We ran DFT-r2SCAN on the Al₉BaCsMg₇N₁₆Sr₂(31̄0) surface (#1) (remark: may be polar) and found that its surface energy is 1.26 J/m^2.